Calculated properties

Compound, System, Theory, Remark, Thermochemical threshold at 0 K [eV]
"dissociative attachment of a free electron to GeBrI2 (gas phase, products GeI2⁻ and Br)", -, CCSD(T)//ωB97X-D3(BJ), not checked against measurements, -0.29
gas-phase dissociative ionization e⁻ + InMe(OH) → In(OH)⁺ + CH3 + 2 e⁻, -, CCSD(T)//ωB97X-D3(BJ), not checked against measurements, 9.75
gas-phase dissociative ionization e⁻ + Mg(iPr-amd) → Mg⁺ + iPr-amd + 2 e⁻, "iPr-amd: N,N'-diisopropylacetamidinato", PBE0-D3(BJ)//ωB97X-D3(BJ), not checked against measurements, 10.10
gas-phase DEA pathway from GeCl3(NH2) to the fragment anion NH2⁻ and its neutral counterpart GeCl3, -, PBE0-D3(BJ)//ωB97X-D3(BJ), not checked against measurements, 2.87
ionizing collision of an electron with a free ClCN molecule producing CN + Cl⁺ + 2e, parent molecule: cyanogen chloride, ωB97M-V//ωB97X-D3(BJ), "unsure, as CCSD(T) disagrees", 17.62
the gas-phase dissociative electron attachment e⁻ + SnHMe3 → SnMe3 + H⁻, -, PBE0-D3(BJ)//ωB97X-D3(BJ), not checked against measurements, 2.54
the gas-phase dissociative ionization e⁻ + RhF(CO)2 → RhF(CO) + CO⁺ + 2 e⁻, -, r2SCAN-D4//ωB97X-D3(BJ), not checked against measurements; a ground state's spin is unsure, 16.02
gas-phase dissociative ionization e⁻ + MnMe2 → MnMe⁺ + CH3 + 2 e⁻, -, r2SCAN-D4//ωB97X-D3(BJ), not checked against measurements, 9.13
loss of Br⁻ from TaOBr on gas-phase electron attachment to leave neutral TaO, -, PBE0-D3(BJ)//ωB97X-D3(BJ), not checked against measurements; a ground state's spin is unsure, 0.65
gas-phase dissociative ionization e⁻ + SiMe3(OAc) → SiMe3⁺ + OAc + 2 e⁻, -, ωB97M-V//ωB97X-D3(BJ), not checked against measurements, 11.46
ionizing collision of an electron with a free SeF3 molecule producing SeF2 + F⁺ + 2e, -, ωB97M-V//ωB97X-D3(BJ), not checked against measurements, 20.09
gas-phase ion-pair formation e⁻ + Al(iBu)Cl2 → AlCl2⁻ + iBu⁺ (rearranged) + e⁻, -, PBE0-D3(BJ)//ωB97X-D3(BJ), not checked against measurements, 7.48
the gas-phase dissociative ionization e⁻ + Zn(SiCl3)Cl → Zn(SiCl3) + Cl⁺ + 2 e⁻, -, r2SCAN-D4//ωB97X-D3(BJ), not checked against measurements, 17.49
ionizing collision of an electron with a free POF3 molecule producing PF3 + O⁺ + 2e, -, ωB97M-V//ωB97X-D3(BJ), not checked against measurements, 19.22
"electron-induced cleavage of a free BF(OH)2 molecule into neutral BF(OH), the OH⁺ fragment ion and 2 outgoing electrons", -, PBE0-D3(BJ)//ωB97X-D3(BJ), not checked against measurements, 19.12
"dissociative attachment of a free electron to Mg(SiH3)Cl (gas phase, products Mg(SiH3)⁻ and Cl)", -, ωB97M-V//ωB97X-D3(BJ), not checked against measurements, 3.62
"F⁻ formation from gaseous PFBr by electron-induced ion-pair dissociation, leaving PBr⁺", -, ωB97M-V//ωB97X-D3(BJ), not checked against measurements, 10.40
gas-phase dissociative electron attachment e⁻ + Si(NMe2)(OMe) → Si(OMe)⁻ + NMe2, -, ωB97M-V//ωB97X-D3(BJ), not checked against measurements, 3.64
the gas-phase dissociative electron attachment e⁻ + Mg(SMe)2 → Mg(SMe) + SMe⁻, -, CCSD(T)//ωB97X-D3(BJ), not checked against measurements, 1.43
"dissociative attachment of a free electron to SnH3(NCO) (gas phase, products SnH2(NCO)⁻ and H)", -, r2SCAN-D4//ωB97X-D3(BJ), not checked against measurements, 0.43
loss of H⁻ from (CH2SiH3)2 on gas-phase electron attachment to leave neutral SiH3CH2CH2SiH2, "parent molecule: 1,4-disilabutane", ωB97M-V//ωB97X-D3(BJ), not checked against measurements, 3.19
dissociative ionization of gas-phase GeF2Cl by electron impact to give GeFCl⁺ + F + 2e⁻, -, PBE0-D3(BJ)//ωB97X-D3(BJ), not checked against measurements, 13.64
the gas-phase ion-pair formation e⁻ + Ru(dmbd) → Ru⁻ + dmbd⁺ + e⁻, "dmbd: 2,3-dimethylbutadiene", ωB97M-V//ωB97X-D3(BJ), "not checked against measurements; unsure, as CCSD(T) disagrees; an atom's spin-orbit lowering may be too small", 9.79
gas-phase dissociative ionization e⁻ + GaMe3(PH3) → GaMe2(PH3)⁺ + CH3 + 2 e⁻, -, B2GP-PLYP-D3(BJ)//ωB97X-D3(BJ), not checked against measurements, 8.35